When the reaction Ni(CH2CHCH2)(Cp)* + H* → Ni(CH2CHCH2)* + CpH* on Ni/Si-terminated NiSi(111) precovered with 2.6 H per nm² (1.16 nm² cell) is calculated with rev-vdW-DF2 (remark: the layer rearranges into a higher form than its reference, and a lower one may exist; DFT didn't follow the whole path), the nickel-carbon distance in the activated complex (bond being broken) is 2.06 Å, the C–H distance in the transition state, forming bond is 3.07 Å, the imaginary frequency of the transition state (magnitude, rigid slab) is 107 cm^-1, the Bader charge on the adsorbate in the transition state (net) is -1.07 e and the zero-point energy correction to the forward activation energy is -0.07 eV.
We ran rev-vdW-DF2 on the fragmentation of surface-bound Ni(CH3N(CH3)CH2C(CH3)O) into adsorbed atomic nickel and adsorbed CH3N(CH3)CH2C(CH3)O on the aluminum-terminated Ni2Al3(10-11) facet (remark: the saddle has no imaginary mode on a rigid slab; an earlier saddle may be higher) and found that its nickel-carbon distance in the activated complex (bond being broken) is 2.57 Å, its Bader charge on the adsorbate in the transition state (net) is -3.24 e and its zero-point energy correction to the forward activation energy is -0.02 eV.